First-principles data

PET-OMat-S (machine-learned potential) gives rhombohedral Co₄MnTe₆ (R-3) (-3% (0001) biaxial strain, out-of-plane dimension fixed) (remark: not the ground state) an energy relative to the unstrained cell of 21.80 meV/atom and a mean in-plane stress, positive in tension of -6.300 GPa.

PET-MAD-S 1.6 (machine-learned potential) predicts that hexagonal C40 titanium disilicide (+2% (10-10) biaxial strain, out-of-plane dimension fixed) has an energy relative to the unstrained cell of 11.57 meV/atom and a mean in-plane stress, positive in tension of 6.376 GPa.

EAM (force field) gives Ag4Cu3Al (I4/mmm) (+1.2% uniaxial strain along [001]) an energy relative to the unstrained cell of 0.364 meV/atom and a uniaxial stress, positive in tension of 0.650 GPa.

DFT-LDA predicts that tetragonal magnesium boron nitride (P4/mmm) (+1% isotropic strain within the (001) plane) has an energy relative to the unstrained cell of 1.663 meV/atom and a mean in-plane stress, positive in tension of 2.892 GPa.

PET-OMAD-S (machine-learned potential) predicts that tetragonal CuPdZr₂ (P4/mmm) (+2% axial strain along [110] at fixed cross-section) has an energy relative to the unstrained cell of 3.895 meV/atom and a uniaxial stress, positive in tension of 3.504 GPa.

GGA-PBEsol gives Na2CrO4 (R-3) (-0.5% biaxial strain in the (0001) plane) an energy relative to the unstrained cell of 0.159 meV/atom and a mean in-plane stress, positive in tension of -0.331 GPa.

CHGNet 0.3.0 (machine-learned potential) gives orthorhombic ordered Ge₁.₅Si₁.₅C (Pmm2) (ε_[001] = -2.4%, uniaxial) (remark: doubtful: it relaxed to a cell whose proportions differ from the given one's by over 8%) an energy relative to the unstrained cell of 2.254 meV/atom and a uniaxial stress, positive in tension of -1.773 GPa.

GGA-PBEsol gives rhombohedral CuSc₅Se₆S₂ (R3m) (+1% (0001) biaxial strain, out-of-plane dimension fixed) an energy relative to the unstrained cell of 1.923 meV/atom and a mean in-plane stress, positive in tension of 1.458 GPa.

PET-OMat-S (machine-learned potential) predicts that monoclinic BiGaNa (C2/m) (+2.4% shear, axes [100] and [010]) (remark: doubtful: it relaxed to a cell whose proportions differ from the given one's by over 8%) has an energy relative to the unstrained cell of 0.338 meV/atom and a shear stress of 0.154 GPa.

MACE-MPA-0 (machine-learned potential) predicts that tetragonal InPtSi (P4/nmm) (+1.5% axial strain along [110] at fixed cross-section) has an energy relative to the unstrained cell of 1.897 meV/atom and a uniaxial stress, positive in tension of 2.103 GPa.

PBEsol+D3(BJ)+SOC predicts that monoclinic NpNa₅O₆ (C2/m) (+2.25% (100) biaxial strain, out-of-plane dimension fixed) has an energy relative to the unstrained cell of 5.681 meV/atom and a mean in-plane stress, positive in tension of 3.138 GPa.

PET-OMat-S (machine-learned potential) gives rhombohedral Pd₄MgO₈ (R-3m) (+3.6% shear, axes [11-20] and [1-100]) an energy relative to the unstrained cell of 5.222 meV/atom and a shear stress of -1.476 GPa.